Calculated properties

Calculations on a Pca2_1 HfO2 (101) slab in vacuum (8 cation layers) ([001] polar axis, 1×2 in-plane cell, 1 F⁻ per 73 Å² cell added to the positive side, each paired with one F replacing O on the negative side) with r2SCAN+rVV10 (remark: not checked against measurements; includes the effect of the field from its faces' net charge) yield a half the slab's total excess 2D stress along the 5.01 Å lattice vector (tensile positive) of -1.37 N/m, an excess in-plane normal force per unit width per face perpendicular to the 5.01 Å cell edge (positive in tension) of 3.63 N/m and a magnitude of the excess stress σ_xy per face (x along the 5.01 Å cell edge) of 0.34 N/m.